{"formula": "Cs2VBr4I2", "sg": "I4/mmm", "xc": "DFT (r2SCAN)", "spin polarization near EF [%]": 85.35, "highest spin moment of any atom [Bohr magnetons]": 1.291}
{"formula": "InGa5P2As4", "sg": "Pm", "case": "+2.4% biaxial strain in the (001) plane", "xc": "DFT-PBEsol", "elastic strain energy [meV/atom]": 12.18, "average in-plane stress (σxx + σyy)/2 (tensile > 0) [GPa]": 3.436}
{"formula": "AgCu2O4", "sg": "Imma", "case": "-1% biaxial strain in the (010) plane", "xc": "PET-OMat-S (machine-learned potential)", "elastic strain energy [meV/atom]": 1.113, "average in-plane stress (σxx + σyy)/2 (tensile > 0) [GPa]": -1.329}
{"formula": "Pd3Au3In2", "sg": "Pmmm", "case": "-1% uniaxial strain along [001]", "xc": "DFT (r2SCAN)", "V/N [Å³/atom]": 17.1}
{"formula": "Fe6Ga2N", "sg": "P4/mmm", "xc": "PBEsol+DMFT", "max. long-lived d moment (PM state) [Bohr magnetons]": 1.693, "maximum instantaneous local moment of a d shell [Bohr magnetons]": 2.276}
{"formula": "Ca4Ni4Al", "sg": "C2/m", "case": "+0.75% biaxial strain in the (010) plane", "xc": "DFT-PBEsol", "computed bandgap energy [eV]": 0.00}
{"formula": "Hf2Fe3Ni4", "sg": "C2/m", "xc": "PET-OMat-S (machine-learned potential)", "Hill shear modulus [GPa]": 78.79, "isotropic Young's modulus in the Voigt–Reuss–Hill (VRH) scheme [GPa]": 201.1, "Poisson's ratio (Hill)": 0.276, "longitudinal sound velocity vl (polycrystalline) [km s⁻¹]": 4.828, "polycrystalline shear wave velocity [km s⁻¹]": 2.684, "Debye temperature from elastic constants [K]": 380.4}
{"formula": "PbHg5S2Te4", "sg": "P3m1", "xc": "DFT-PBEsol", "density ρ [g/cm³]": 7.507, "mean nearest-neighbor separation [Å]": 2.727, "unit-cell edge length a [Å]": 4.450, "c [Å]": 23.02, "mean bond length between the Pb site and its 4 nearest neighbours [Å]": 3.107}
{"formula": "Sb2Se2S", "sg": "R3m", "xc": "DFT (LDA)", "V/N [Å³/atom]": 24.3}
{"formula": "BaCu2AlS4", "sg": "I-42m", "xc": "DFT-PBEsol", "computed bandgap energy [eV]": 0.00}
{"formula": "ScTi2Cr3", "sg": "P4/mmm", "xc": "DFT-PBEsol", "remark": "doubtful", "total magnetic moment per atom [μB/atom]": 0.00}
{"formula": "Nb5Pb", "sg": "Cmmm", "case": "(010)-plane biaxial strain: -1%", "xc": "MACE-MPA-0 (machine-learned potential)", "elastic strain energy [meV/atom]": 3.046, "average in-plane stress (σxx + σyy)/2 (tensile > 0) [GPa]": -2.596}
{"formula": "Sc2C", "sg": "P-3m1", "xc": "AM05", "optical reflectivity at a wavelength of 589 nm [%]": 38.40, "n at 589 nm": 2.563, "absorption index k at 589 nm": 1.987, "n at 193 nm": 1.341, "absorption index k at 193 nm": 2.054}
{"formula": "Nb3MoRu2", "sg": "P4/mmm", "xc": "revTPSS", "V/N [Å³/atom]": 15.9}
{"formula": "CdBr2", "case": "sheet, +2% in-plane uniaxial strain perpendicular to the shortest lattice vector", "xc": "BLYP", "remark": "without LO-TO splitting", "maximum zone-center phonon frequency (no LO-TO splitting) [cm^-1]": 159}
{"formula": "Nb5Sn", "sg": "Cmmm", "xc": "DFT-PBEsol", "remark": "without LO-TO splitting", "maximum zone-center phonon frequency (no LO-TO splitting) [cm^-1]": 251}